Calculated properties

## MnTiV2 (Fm-3m)
MS0 results
remark: doubtful: a missing or small moment may come from starting with too little spin, or none
density of electronic states g(E) within roughly 0.2 eV on either side of the Fermi level: 1.466 states/eV per atom
average vF: 3.398 10⁵ m/s

## AsBOTa (P4/nmm), at the lattice parameters of VBAsO
SCAN+rVV10 results
density of electronic states g(E) within roughly 0.2 eV on either side of the Fermi level: 0.615 states/eV per atom

## Hf2Rh (I4/mmm), at the lattice parameters of Ti2Rh
DFT-PBEsol results
density of electronic states g(E) within roughly 0.2 eV on either side of the Fermi level: 0.533 states/eV per atom
average vF: 4.537 10⁵ m/s

## AuInNb (P6_3/mmc), at the lattice parameters of NbAuAl
MS1 results
density of electronic states g(E) within roughly 0.2 eV on either side of the Fermi level: 0.649 states/eV per atom

## InTa3Bi5 (P6/mmm), -3% biaxial strain in the (10-10) plane
DFT-PBEsol results
density of electronic states g(E) within roughly 0.2 eV on either side of the Fermi level: 0.545 states/eV per atom
total energy per atom referenced to zero strain: 18.03 meV per atom
⟨σ∥⟩ (tension positive): -3.660 GPa

## Ti4AlC2Se (P-6m2)
rSCAN results
density of electronic states g(E) within roughly 0.2 eV on either side of the Fermi level: 0.250 states/eV per atom

## AsC2CdTa4 (P-6m2)
DFT (LDA) results
density of electronic states g(E) within roughly 0.2 eV on either side of the Fermi level: 0.340 states/eV per atom

## HgPb2Sn2Te5 (P1)
DFT-PBEsol results
density of electronic states g(E) within roughly 0.2 eV on either side of the Fermi level: 0.266 states/eV per atom